First-principles data

1. neutral complex [WO(H$_{3}$SiO$_{4}$)(OH)$_{2}$(H$_{2}$O)$_{2}$] in water, distorted octahedral, doublet, ligand bound by 1 O, protonated at O ×3; ligand, in any protonation state: silicate: ωB97M-V/SMD//B3LYP-D4 with no outer waters unpaired spin population on the W atom 0.95